DFT results

Cu2B2SSe3 (Pc) was studied in HSE06 hybrid DFT, where its calculated band-gap energy equals 2.4 eV.
Within r2SCAN meta-GGA, hexagonal Ni3Ge (P63/mmc) is found to have a D(E) averaged from about 0.2 eV below to about 0.2 eV above EF of 0.648 states/eV per atom.
trigonal AlFe8Ti3 (P3m1) was studied in MACE-MPA-0 (machine-learned potential), where its bulk modulus B0 equals 118 GPa.
orthorhombic HfBaSe3 (Amm2) was studied in PET-MAD-S 1.6 (machine-learned potential), where its formation energy from the elements equals -1.9 eV atom⁻¹.
Sc3HfAg4 (I4/mmm) (I4/mmm order with 42% unlike pairs) was studied in DFT (PBEsol), where its cell volume per atom equals 19 Å³/atom.
Within HSE06 hybrid DFT, hexagonal PbFe2La (P63/mmc) is found to have a net magnetization of 1.2 μ_B/atom.
orthorhombic AuNb3Ta2 (Cmmm) was studied in DFT (PBEsol), where its bulk modulus B0 equals 200 GPa.
HfZr4Hg (P4/mmm) was studied in r2SCAN meta-GGA, where its D(E) averaged from about 0.2 eV below to about 0.2 eV above EF equals 1.104 states/eV per atom, its Hill shear modulus equals 38.60 GPa, its Young's modulus E in the Hill approximation equals 102.3 GPa, its second-order elastic constant C11 equals 152.1 GPa, its second-order elastic constant C12 equals 48.54 GPa and its second-order elastic constant C13 equals 85.79 GPa.